SrCuGe [I41md], (100) surface, 8.6 Å film by SG4 (remark: doubtful: it includes the strain energy of another functional's geometry) → surface energy 1.00 J/m2
Mo₅Ag₂ [I4/mmm, no. 139] by rVV10 (remark: doubtful: it includes the strain energy of another functional's geometry) → energy of formation 0.29 eV/atom
(110)-oriented Mg₂Zn₃Ga₄ surface [Fmmm, no. 69], 6.6-Å-thick slab by DFT (PBEsol) (remark: doubtful: the cells may differ in a second way, such as a distortion that only some of them made, so their differences needn't come from the stated change) → density of states within about 0.2 eV of the Fermi level 0.429 states/eV per atom
(100)-oriented SrMg₂PtSi surface [I4mm, no. 107], 6.6-Å-thick slab by HSE06 hybrid DFT → density of states within about 0.2 eV of the Fermi level 0.444 states/eV per atom
(110)-oriented Co₃Al₂Si surface [P4/mmm, no. 123], 3.9-Å-thick slab by HSE06 hybrid DFT (remark: doubtful: the result may owe much to the strain of another method's geometry) → work function 4.40 eV
Ta5Nb2C7 [R-3m], V substituting for Ta (site 2 of 3), 20% V by WC → density of states within about 0.4 eV of the Fermi level 0.368 states/eV per atom
InSbS [C2/m, no. 12], sheet, thickness 1 layer by mTASK → calculated band gap 2.90 eV
Fe₃GaSn₂ [P6/mmm, no. 191], neutral antisite Ga on the Sn sublattice, vs. pure elements, 36 atoms/cell by vdW-DF2 (remark: doubtful: it includes the strain energy of another functional's geometry) → defect formation energy -0.75 eV
YRhPdZn [F-43m] by optB86b-vdW (remark: doubtful: it includes the strain energy of another functional's geometry) → energy of formation -0.68 eV/atom
(010)-oriented InGa₂AlO₆ surface [C2/c, no. 15], 9.0-Å-thick slab by vdW-DF2 → ionization energy 7.06 eV
AgCu₂, (11-20) film, approximately 8 Å thick, {211} in cubic notation, with platinum replacing the outermost silver by DFT (PBEsol) (remark: doubtful) → work function 4.89 eV
YSc₅S₆ [C2/m, no. 12] by DFT-LDA → calculated band gap 0.00 eV
Cs₃RbCd₄O₂Se₄ [P1, no. 1] by DFT (PBEsol) → hole mass (harmonic mean over directions) 0.594 m_e, energy of mixing from Cs2Cd2OSe2 and Rb2Cd2OSe2 in the C2/m structure 1.572 meV/atom
WMoS₃Se, Br replacing Se in a sheet, sublattice concentration 1/6 by TM (remark: doubtful: it includes the strain energy of another functional's geometry) → substitution energy 1.38 eV
Ga3Al3N5P [Pm] by DFT (PBEsol) → calculated gap between filled and empty levels 0.000 eV
Rb4BeP2, (11-20) film, about 9 Å thick (on the ordered crystal's own axes), with Cd for the outermost Be by DFT (PBEsol) → ionization energy 2.74 eV